r²SCAN gives the Y_{Hf}–V_{O} pair in ordered Hf0.5Zr0.5O2 (Pc, no. 7) (polar orthorhombic phase, Hf and Zr in alternate (001) planes, charge +1, on the O site with 2 Hf at 2.04 to 2.13 Å and 1 Zr at 2.17 Å) (remark: such values missed their lab check, which had only other elements) a ΔE_B(Hf 4f) w.r.t. perfect bulk (initial-state approx., 1 atom, 3.1 Å from defect center) of 0.09 eV, a ΔE_B(Zr 3d) w.r.t. perfect bulk (initial-state approx., 1 atom, 3.1 Å from defect center) of 0.17 eV, a ΔE_B(Zr 3d) w.r.t. perfect bulk (initial-state approx., 1 atom, 3.9 Å from defect center) of 0.31 eV and a ΔE_B(Zr 3d) w.r.t. perfect bulk (initial-state approx., 1 atom, 5.4 Å from defect center) of 0.41 eV.
r²SCAN predicts that a P_{Si} center in zircon-type HfSiO4 (charge +1) (remark: such values missed their lab check, which had only other elements; the frozen core may make Hf's shifts 10 to 20% too large) has an initial-state Hf 4f BE shift vs. the perfect crystal (avg. of 2 atoms, 3.0 Å from defect center) of 0.46 eV and an initial-state Hf 4f BE shift vs. the perfect crystal (avg. of 2 atoms, 3.7 Å from defect center) of 0.41 eV.
r²SCAN predicts that an Ir_{i} center in monoclinic HfO2 (P21/c, no. 14) (charge +1) (remark: such values missed their lab check, which had only other elements; the frozen core may make Hf's shifts 10 to 20% too large) has an initial-state Hf 4f BE shift vs. the perfect crystal (avg. of 2 atoms, 2.5 Å from defect center) of 0.18 eV, an initial-state Hf 4f BE shift vs. the perfect crystal (avg. of 2 atoms, 2.9 Å from defect center) of 0.43 eV and an initial-state Hf 4f BE shift vs. the perfect crystal (avg. of 2 atoms, 3.3 Å from defect center) of 0.29 eV.